DFT results

formula; symmetry; case; theory; density of states within about 0.4 eV of the Fermi level [states/eV per atom]
Sr5Tl3; Fmmm; Sn substituting for Tl (10-fold site), 1 in 12; HISS; 0.763
B20 NiSi; -; Rh replacing Si, 1 in 16; LDA; 0.347